First-principles data

According to rev-vdW-DF2//r²SCAN+rVV10, the reaction O-H* + Mo(C6H6)2 → O-Mo(C6H6)(C6H6·H)* at a full inhibitor layer of acetic acid (bound by AcOH + OH* → C2H3O2* + H2O; 3.4 per nm²) on amorphous SiO2 surface bearing 4.1 OH groups per nm² (supercell area of 1.45 nm²) (remark: not checked against measurements; a structure isn't fully relaxed; one patch of a glass that a learned potential made; the slab has a lower form) has a TS energy relative to separated reactants of 2.00 eV, a TS energy on the inhibited surface relative to that on the uninhibited surface, each at its best site of 1.99 eV and a ΔE_rxn (separated reactants → adsorbed products) of 1.34 eV.